{"formula": "Na3LiI4", "sg": "Cmmm", "case": "neutral Li vacancy, 32-atom cell, from the pure elements", "xc": "DFT (PBEsol)", "E_form [eV]": 3.44}
{"formula": "BSe", "case": "neutral missing selenium atom (VSe) in a sheet, supercell of 36 atoms, under boron-rich conditions", "xc": "TM", "remark": "doubtful: it includes the strain energy of another functional's geometry", "E_form [eV]": 3.97}
{"formula": "GaAl6N3P4", "sg": "R3m", "case": "neutral P-on-N antisite (next to 3 Al and 1 Ga), 42-atom cell, from the pure elements", "xc": "DFT (PBEsol)", "E_form [eV]": -0.09}
{"formula": "YIrZn", "sg": "P31m", "case": "neutral Y interstitial, 27-atom cell, from the pure elements", "xc": "DFT (PBEsol)", "remark": "doubtful: a label or description may not fit the structure that was computed", "E_form [eV]": 2.27}
{"formula": "Cd2ZnSSe2", "sg": "Pm", "case": "neutral missing cadmium atom (VCd) (site 2 of 4), relative to the pure elements, supercell of 48 atoms", "xc": "PBEsol+D3(BJ)", "remark": "doubtful: it includes the strain energy of another functional's geometry", "E_form [eV]": 3.21}
{"formula": "Hf10PtSb5", "sg": "C2", "case": "neutral missing hafnium atom (VHf) (15-fold site), relative to the pure elements, supercell of 32 atoms", "xc": "PET-OMat-S (machine-learned potential)", "E_form [eV]": 1.46}
{"formula": "Ga4Al4P7As", "sg": "P1", "case": "neutral Al-on-Ga antisite (site 2 of 4), 32-atom cell, from the pure elements", "xc": "SevenNet-0 (machine-learned potential)", "E_form [eV]": -0.45}
{"formula": "Zr2TaMoC4", "sg": "P1", "case": "neutral tantalum antisite on the molybdenum site (TaMo), relative to the pure elements, supercell of 32 atoms", "xc": "DFT (PBEsol)", "E_form [eV]": -1.59}
{"formula": "Mg2Pt5Cu", "sg": "I4/mmm", "case": "neutral copper antisite on the magnesium site (CuMg), relative to the pure elements, supercell of 32 atoms", "xc": "DFT-LDA", "remark": "doubtful: it includes the strain energy of another functional's geometry", "E_form [eV]": 2.08}
{"formula": "In2Ga2P3As", "sg": "Fmm2", "case": "neutral interstitial arsenic (As_i), relative to the pure elements, supercell of 32 atoms", "xc": "hybrid DFT (HSE06)", "remark": "doubtful: it includes the strain energy of another functional's geometry", "E_form [eV]": 3.14}
{"formula": "Ga8P7As", "sg": "Fmm2", "case": "neutral As-on-Ga antisite (site 4 of 4), 32-atom cell, from the pure elements", "xc": "DFT-LDA", "remark": "doubtful: it includes the strain energy of another functional's geometry", "E_form [eV]": 2.37}
{"formula": "MgZn2SeTe2", "sg": "P3m1", "case": "neutral zinc antisite on the tellurium site (ZnTe) (next to 3 Mg and 1 Zn), relative to the pure elements, supercell of 24 atoms", "xc": "DFT (r2SCAN)", "E_form [eV]": 3.98}
{"formula": "Ta2Pt9In", "sg": "P4/mmm", "case": "neutral tantalum antisite on the platinum site (TaPt) (site 4 of 4), relative to the pure elements, supercell of 24 atoms", "xc": "hybrid DFT (HSE06)", "remark": "doubtful: it includes the strain energy of another functional's geometry", "E_form [eV]": 0.60}
{"formula": "Cu5ZnO8", "sg": "F-43m", "case": "neutral Zn-on-Cu antisite (4-fold site), 28-atom cell, from the pure elements", "xc": "DFT (PBEsol)", "E_form [eV]": -1.65}
{"formula": "MgCd3SeTe3", "sg": "R3m", "case": "neutral Cd interstitial, 32-atom cell, from the pure elements", "xc": "DFT (PBEsol)", "E_form [eV]": 1.91}
{"formula": "InGa3Sb4", "sg": "Pm", "case": "neutral missing antimony atom (VSb) (site 2 of 4), relative to the pure elements, supercell of 32 atoms", "xc": "DFT (r2SCAN)", "remark": "doubtful", "E_form [eV]": 2.64}
{"formula": "Hf5Ti2C7", "sg": "P-1", "case": "neutral missing hafnium atom (VHf) (site 3 of 3), relative to the pure elements, supercell of 42 atoms", "xc": "hybrid DFT (HSE06)", "remark": "doubtful: it includes the strain energy of another functional's geometry", "E_form [eV]": 10.28}
{"formula": "InGa6AlN8", "sg": "P3m1", "case": "neutral interstitial nitrogen (N_i), relative to the pure elements, supercell of 48 atoms", "xc": "DFT-LDA", "remark": "doubtful: it includes the strain energy of another functional's geometry", "E_form [eV]": 3.46}
{"formula": "NiAuAgIn2", "sg": "P3m1", "case": "neutral boron at an interstitial site (B_i), relative to the pure elements, supercell of 30 atoms", "xc": "hybrid DFT (HSE06)", "remark": "doubtful: it includes the strain energy of another functional's geometry", "E_form [eV]": 0.56}
{"formula": "TiTa2NbC3", "sg": "R3m", "case": "neutral Ta-on-Nb antisite, 28-atom cell, from the pure elements", "xc": "mBEEF", "remark": "doubtful: it includes the strain energy of another functional's geometry", "E_form [eV]": 0.07}
{"formula": "Ca3SnSe4", "sg": "Cmmm", "case": "neutral oxygen at an interstitial site (O_i), relative to the pure elements, supercell of 32 atoms", "xc": "DFT (PBEsol)", "E_form [eV]": -0.98}
{"formula": "LuNi4Cd", "sg": "F-43m", "case": "neutral missing nickel atom (VNi), relative to the pure elements, supercell of 24 atoms", "xc": "SevenNet-0 (machine-learned potential)", "E_form [eV]": 1.28}
{"formula": "TaWMoSe6", "sg": "Cm", "case": "neutral molybdenum antisite on the selenium site (MoSe) (site 3 of 6), relative to the pure elements, supercell of 27 atoms", "xc": "r2SCAN+rVV10", "E_form [eV]": 4.20}
{"formula": "SnGeSi3", "sg": "C2/m", "case": "neutral missing silicon atom (VSi) (next to 1 Ge and 3 Sn), relative to the pure elements, supercell of 30 atoms", "xc": "DFT (PBEsol)", "E_form [eV]": 0.98}
{"formula": "Cd4HgZnS6", "sg": "P3m1", "case": "neutral interstitial cadmium (Cd_i), relative to the pure elements, supercell of 36 atoms", "xc": "r2SCAN+D3(BJ)-ATM", "E_form [eV]": 1.30}
{"formula": "Al4NP3", "sg": "Amm2", "case": "neutral missing phosphorus atom (VP) (site 1 of 2), relative to the pure elements, supercell of 32 atoms", "xc": "hybrid DFT (HSE06)", "remark": "doubtful: it includes the strain energy of another functional's geometry", "E_form [eV]": 3.20}
{"formula": "Ba2AgZn3In4", "sg": "P-4m2", "case": "neutral indium antisite on the zinc site (InZn) (5-fold site), relative to the pure elements, supercell of 30 atoms", "xc": "hybrid DFT (HSE06)", "remark": "doubtful: it includes the strain energy of another functional's geometry", "E_form [eV]": -0.26}
{"formula": "Ca6VO8", "sg": "I4/mmm", "case": "neutral interstitial calcium (Ca_i), relative to the pure elements, supercell of 30 atoms", "xc": "WC", "remark": "doubtful: it includes the strain energy of another functional's geometry", "E_form [eV]": -2.20}
{"formula": "Ga3AlNP3", "sg": "P3m1", "case": "neutral aluminum antisite on the gallium site (AlGa) (next to 3 N and 1 P), relative to the pure elements, supercell of 32 atoms", "xc": "BEEF-vdW", "remark": "doubtful: it includes the strain energy of another functional's geometry", "E_form [eV]": -1.12}
{"formula": "Ca3TaO6", "sg": "R-3", "case": "neutral calcium antisite on the tantalum site (CaTa) (site 2 of 2), relative to the pure elements, supercell of 40 atoms", "xc": "DFT (PBEsol)", "E_form [eV]": 9.72}
{"formula": "Pt4S4Se3Te", "sg": "P3m1", "case": "neutral missing sulfur atom (VS) (site 4 of 4), relative to the pure elements, supercell of 36 atoms", "xc": "r2SCAN+rVV10", "E_form [eV]": 2.12}
{"formula": "Mo9NiSi6", "sg": "C2", "case": "neutral missing molybdenum atom (VMo) (15-fold site), relative to the pure elements, supercell of 32 atoms", "xc": "PET-OMat-S (machine-learned potential)", "E_form [eV]": 1.89}